Computed values

With DFT (r2SCAN), we obtain for TbPdGa (Pnma) a plasma frequency along the a axis of 4.0 eV, a b-axis plasma energy of 4.1 eV and a plasma frequency ωp along c of 3.1 eV.